{"compound": "(010)-oriented rhombohedral In3Al2NAs4 surface", "space_group": "R3m, #160", "system": "8.1 Å film", "method": "PBE+D4", "electron affinity [eV]": 4.36}
{"compound": "(100)-oriented tetragonal ordered Ge0.5Si0.5O2 surface", "space_group": "P-421m, #113", "system": "6.5 Å film", "method": "GGA-PBEsol", "electron affinity [eV]": 5.60}
{"compound": "(100)-oriented monoclinic AlNbO4 surface", "system": "11.6 Å film", "method": "GGA-PBEsol", "electron affinity [eV]": 4.36}
{"compound": "In2GaAl2Sb5", "space_group": "R3m", "system": "(11-20) surface, 6.8 Å film", "method": "GGA-PBE", "electron affinity [eV]": 4.53}
{"compound": "rhombohedral WSSe", "space_group": "R3m, #160", "system": "2D sheet, 2 layers", "method": "r²SCAN", "remark": "doubtful", "electron affinity [eV]": 4.62}
{"compound": "CdHgTe2", "space_group": "P3m1", "system": "(11-20) surface, 7.0 Å film", "method": "PW91", "electron affinity [eV]": 3.80}
{"compound": "(0001)-oriented rhombohedral Sb surface", "space_group": "R-3m, #166", "system": "3.7 Å film", "method": "GGA-PBEsol", "electron affinity [eV]": 4.20}
{"compound": "Li2Sr2CTe", "space_group": "Pmn21", "system": "(100) surface, 4.1 Å film", "method": "GGA-PBEsol", "electron affinity [eV]": 2.16}